DFT results

r2SCAN+rVV10 shifted to the HSE06 gap gives Ag(NO3)2 in P2_1/c, #14 a static refractive index n(0) of 2.04, an electronic part of the relative permittivity (εel) of 4.15, a real part of the complex refractive index at 589 nm of 2.40, an optical anisotropy Δn in the long-wavelength limit of 0.157, a Δn at 589 nm of 0.466 and a direct-transition absorption onset at α = 1 × 10⁴ cm⁻¹ of 2.26 eV.
r2SCAN+rVV10 shifted to the HSE06 gap predicts that Zn(HSeO3)2·2H2O in P2_1/c, #14 has a static refractive index n(0) of 1.74, an electronic part of the relative permittivity (εel) of 3.02, a real part of the complex refractive index at 589 nm of 1.76, an optical anisotropy Δn in the long-wavelength limit of 0.103, a Δn at 589 nm of 0.112 and an Abbe coefficient of 43.